Simulation summary

NiPd(112̄0) surface in P3m1, no. 156, thickness t = 4.0 Å; MEAM (force field); surface energy: 1.62 J/m²
Pt3Cu2In in Cmmm, (010) surface, 18.1 Å film; DFT-r2SCAN; surface energy: 1.49 J/m²
AlZnSbTe(112̄0) surface in R3m, no. 160, thickness t = 8.7 Å; DFT-PBEsol; surface energy: 0.47 J/m²
ferropseudobrookite (ferrous dititanate), (0 0 1) surface plane, thickness t = 10.0 Å; DFT-PBEsol; surface energy: 1.12 J/m²